Computed values

- TaWN (P4/nmm): HSE06 hybrid DFT calculated band gap including spin-orbit coupling 0.00 eV
- CsNaMoO4·2H2O (P2_12_12_1, No. 19): r2SCAN+SOC hole-band spin splitting 7 meV, energy separation of the spin-split conduction bands 0.00 meV
- Cr3LiO8 (C2/m, No. 12): r2SCAN+U shifted to the HSE06 gap direct absorption edge (α = 1 μm⁻¹) 3.25 eV, calculated blueshift of the absorption onset from the bandgap 0.10 eV, direct absorption edge (α = 10 μm⁻¹) 3.36 eV, α at 589 nm (direct transitions only) 0.00 per μm, maximum theoretical PV efficiency for a 0.5-micrometer-thick absorber (direct absorption only) 2.5 %
- RhFe2Si (F-43m, No. 216): r2SCAN meta-GGA absorptive part of the interband relative permittivity at 3 eV 13, absorptive part of the interband relative permittivity at 5 eV 10
- C5H5CuN3O5 (Pnma): HSE06 hybrid DFT calculated Eg 3.77 eV
- TcLiNa3O5 (P-1, No. 2): r2SCAN meta-GGA separation of the two highest valence bands in the VBM spin channel 0.04 eV
- Zn4B6O12S (I-43m): r2SCAN shifted to the HSE06 gap refractive index in the long-wavelength limit 1.77, high-frequency dielectric constant ε∞ 3.12, RI at 589 nm 1.79, Abbe number Vd 62, direct absorption edge (α = 1 μm⁻¹) 6.55 eV, calculated blueshift of the absorption onset from the bandgap 0.01 eV
- AlSc3O (Pm-3m, No. 221): r2SCAN meta-GGA plasma frequency ωp 3.73 eV, rms Fermi velocity ⟨v_F²⟩^(1/2) 3.72 ×10⁵ m/s, ρλ 13.3 ×10⁻¹⁶ Ω m²
- TcK3O5 (P3_121, No. 152): HSE06 hybrid DFT calculated Eg 3.38 eV
- Ag6SiO8Se (I4_1/amd, No. 141): r2SCAN meta-GGA colour parameter L* 51, redness (a*) -4, CIE b* 1, chroma C* 4
- Mo4ThNa4O16 (I4_1/a, No. 88): r2SCAN meta-GGA electron DOS effective mass 3.6 m_e, effective density of states for electrons at T = 300 K 1.7e+20 cm^-3, CB1–CB2 separation 0.05 eV, hole effective mass mh* 11 m_e, density of states effective mass of holes 14 m_e, effective density of states in the valence band at 300 K 1.3e+21 cm^-3
- K2PbBe2F8 (R-3m): r2SCAN shifted to the HSE06 gap+SOC direct absorption edge (α = 1 μm⁻¹) 6.53 eV, calculated blueshift of the absorption onset from the bandgap 0.09 eV, direct absorption edge (α = 10 μm⁻¹) 6.53 eV, α at 589 nm (direct transitions only) 0.00 per μm, maximum theoretical PV efficiency for a 0.5-micrometer-thick absorber (direct absorption only) 0.0 %
- Ca2Zn2Ge (C2/m): r2SCAN meta-GGA colour parameter L* 76, redness (a*) -2, CIE b* 2, chroma C* 3
- Fe3Ba3N5 (P-1, No. 2): r2SCAN meta-GGA elastic constant C11 106 GPa, elastic constant C12 49.2 GPa, elastic constant C13 55.1 GPa, elastic constant C22 136 GPa, elastic constant C23 59.4 GPa, elastic constant C33 130 GPa
- CrSe3 (P2_1/m, No. 11): r2SCAN+rVV10 θCW 229 K
- In2Ag3Sr (P6_3/mmc, No. 194): r2SCAN meta-GGA absorptive part of the interband relative permittivity at 0.5 eV 43, absorptive part of the interband relative permittivity at 0.75 eV 42, absorptive part of the interband relative permittivity at 1 eV 25, absorptive part of the interband relative permittivity at 1.25 eV 23, absorptive part of the interband relative permittivity at 1.5 eV 17, absorptive part of the interband relative permittivity at 2 eV 17